Simulation summary

| crystal | case | theory | remark | result |
|---|---|---|---|---|
| amorphous Al2O3 with 7.2 F atoms/nm² | surface Al atom (bonded to F, H and 4 O; 1.8 Å below the adsorbate-free surface's top heavy atom) beside intact adsorbed SiHMe3, coverage 0.90 per nm² | PBEsol ΔSCF on r²SCAN+rVV10 geometries | its lab check passed, but had no case like this; one small patch, and a learned potential made the glass; the surface is metastable, as it has a lower form; its calibration, in a metal, may not carry over | Al 2p3/2 core-level binding energy (CLBE, from the surface's pre-adsorption vacuum level, aligned to one measured peak) 81.32 eV |
| bare AlN (10-10) substrate | surface Al atom (bonded to 3 N, and to F of the adsorbate; 0.1 Å below the adsorbate-free surface's top heavy atom) beside intact adsorbed octafluorocyclobutane, coverage 1.08 per nm² | r²SCAN ΔSCF on r²SCAN+rVV10 geometries | its lab check passed, but had no case like this; its calibration, in a metal, may not carry over | Al 2p3/2 core-level binding energy (CLBE, from the surface's pre-adsorption vacuum level, aligned to one measured peak) 78.44 eV |
| clean Al(111) surface | surface Al atom (bonded to 5 Al, and to O and N of the adsorbate; 0.4 Å above the adsorbate-free surface's top heavy atom) beside intact adsorbed N2O, coverage 0.91 per nm² | PBEsol ΔSCF on r²SCAN+rVV10 geometries | its lab check passed, but had no case like this; at best metastable, as a reacted form is lower | binding energy of the Al 2p3/2 photoemission line (zero at the Fermi level, calibrated using one measured line) 73.13 eV; binding energy offset of the aluminum 2p3/2 photoemission peak from the substrate's own peak 0.48 eV |